DFT results

When Co3IrSc6Sn2 (space group I4mm) is calculated with r2SCAN (remark: doubtful: it relaxed to a cell whose proportions differ from the given one's by over 8%), the energy relative to the composition-weighted average of Sc3Ir2Sn and Sc3Co2Sn in their P4/mmm forms is -5.837 meV/atom, the ν (Hill average) is 0.277, the longitudinal wave speed cL in a polycrystal is 5.033 km/s, the isotropic aggregate VS is 2.796 km/s and the elastic Debye temperature θD is 352.6 K.